Simulation summary

- amorphous InGaZnO4 with a low mass density of 4.75 g cm⁻³, In atom (bonded to 5 O; 3.83 Å from the defect) at an O vacancy holding two H (charge +2; as one H on metal and a hydroxyl; the missing O was bonded to 1 In and 3 Zn; nearest metals Zn at 1.9 Å, In at 1.9 Å, Zn at 2.0 Å, Zn at 3.1 Å and Zn at 3.2 Å): r2SCAN (remark: such values missed their lab check, which had only other elements; a learned potential made the glass) quadrupole coupling C_Q of ¹¹⁵In -97 MHz, field-gradient asymmetry η 0.65
- amorphous oxide with a metal composition of In:Ga:Zn = 2:2:1, In atom (bonded to 5 O and 1 H; to 5 O without the defect; 1.83 Å from the defect) at interstitial H (charge -1; as H on metal; nearest metals Zn at 1.8 Å, In at 1.8 Å, Ga at 2.5 Å, Ga at 3.1 Å and In at 3.2 Å): LAK on r²SCAN geometries (remark: such values missed their lab check, which had only other elements; a learned potential made the glass; usually not the lowest form at this charge) quadrupole coupling C_Q of ¹¹⁵In 236 MHz